Calculations on FeO<sub>6</sub>SbSr<sub>2</sub> (space group Fm-3m, no. 225) with r2SCAN+U yield an electron effective mass for density of states calculations of 6.9 m_e, a N<sub>c</sub> at 300 K of 4.6e+20 cm⁻³, an energy difference from the first conduction band to the next with the same spin of 0.02 eV, a m<sub>h</sub>* of 0.84 m_e, a density-of-states mass m<sub>d</sub>* for holes of 2.1 m_e and an effective density of states in the valence band at 300 K of 7.4e+19 cm⁻³. Calculations on CrF<sub>6</sub>Mn<sub>2</sub> (space group P4<sub>2</sub>/mnm, no. 136) with r2SCAN+U yield an electron effective mass for density of states calculations of 1.4 m_e, a N<sub>c</sub> at 300 K of 4.1e+19 cm⁻³, an energy difference from the first conduction band to the next with the same spin of 0.32 eV, a density-of-states mass m<sub>d</sub>* for holes of 35 m_e, an effective density of states in the valence band at 300 K of 5.2e+21 cm⁻³ and a splitting between the top valence band and the next same-spin band of 1.01 eV. With r2SCAN+rVV10, we obtain for C<sub>24</sub>H<sub>24</sub>N<sub>10</sub>O<sub>8</sub>Zn (space group P-1, no. 2) an electron effective mass for density of states calculations of 2.5 m_e, a N<sub>c</sub> at 300 K of 9.8e+19 cm⁻³, an energy separation between the two lowest conduction bands of 0.29 eV, a m<sub>h</sub>* of 15 m_e, a density-of-states mass m<sub>d</sub>* for holes of 11 m_e and an effective density of states in the valence band at 300 K of 9.2e+20 cm⁻³. Calculations on EuO<sub>7</sub>Rb<sub>3</sub>Si<sub>2</sub> (space group P6<sub>3</sub>/mmc, no. 194) with r²SCAN yield an electron effective mass for density of states calculations of 3.8 m_e, a N<sub>c</sub> at 300 K of 1.9e+20 cm⁻³, an energy difference from the first conduction band to the next with the same spin of 0.00 eV, an energy of the opposite-spin conduction band minimum above the CBM of 3.53 eV, a m<sub>h</sub>* of 11 m_e and a density-of-states mass m<sub>d</sub>* for holes of 9.5 m_e.